Computed values

At the HSEsol level, Mg15ZnGe16Sb31P (space group P1) shows a calculated energy gap of 0.89 eV.